Calculated properties

With PET-OMAD-S+D3(BJ) (machine-learned potential), we obtain for NbSeSBr2 (Cm) a formation energy of -1.00 eV/atom. Calculations on a sheet of Janus SnSSe (P3m1) (5 layers) with r2SCAN+D3(BJ) (remark: doubtful) yield an ionization potential of 6.65 eV. Calculations on Mn at the Fe position in sodium ferrite (NaFeO2) (P4_12_12) (1/8 substitution) with DFT (PBEsol) yield a substitution energy of -0.27 eV. Calculations on a 2D slab of ordered W0.5Mo0.5STe (Cm) (2-layer) with HSE06@PBE yield a calculated lowest direct bandgap of 1.645 eV. With DFT-LDA, we obtain for a neutral F vacancy in RbAgF3 (Pm-3m) (35-atom cell) a near-Fermi-level density of states (DOS, window half-width ≈ 0.4 eV) of 0.241 states/eV per atom. Calculations on a 2D slab of 3R-molybdenum(IV) selenide (5-layer) with PBE+D3(BJ) yield an average electron effective mass of 0.65 mₑ. With HSEsol, we obtain for ordered W0.5Mo0.5S0.25Se1.75 (P3m1) a calculated largest energy gap near the Fermi level of 1.057 eV and a calculated HOMO-LUMO gap of 1.057 eV. Calculations on Al4GeO8 (C2/m) with DFT (r2SCAN) yield an average electron effective mass of 0.43 mₑ. With revTPSS, we obtain for Li4Cd2SiGeO8 (C2) (remark: doubtful: it includes the strain energy of another functional's geometry) a formation energy of -1.93 eV/atom. With DFT (PBEsol), we obtain for a neutral Pt-on-In antisite (7-fold site) in Pt3In7 (Im-3m) (40-atom cell, In-rich) an E_f of 2.49 eV. Calculations on TlInAl2Br8 (P-1) with B3LYP (remark: doubtful: it includes the strain energy of another functional's geometry) yield a ΔH_mix relative to TlAlBr4 (C2/m) and InAlBr4 (C2/m) of -0.018 meV per atom. With BLYP, we obtain for Ge7C (P-43m) a near-Fermi-level density of states (DOS, window half-width ≈ 0.4 eV) of 0.119 states/eV per atom. Calculations on PdNi3 (010) (P2_1/m) (7.2 Å thick layer) with SevenNet-l3i5 (machine-learned potential) yield a surface energy γ of 1.92 J/m2. Calculations on ordered Sn1.5Ge0.5C (11-20) (P3m1) (3.8 Å thick layer) with DFT (r2SCAN) yield an ionization potential of 4.92 eV. With DFT (PBEsol), we obtain for the (010) surface of baddeleyite (zirconium(IV) oxide) (7.8 Å thick layer) (remark: doubtful: the cell's symmetry or starting geometry may have kept it from a lower structure) an ionization potential of 3.65 eV. Calculations on Cu3AgI4 (P-43m) with DFT (r2SCAN) (remark: doubtful: it includes the strain energy of another functional's geometry) yield a formation energy of -0.32 eV/atom.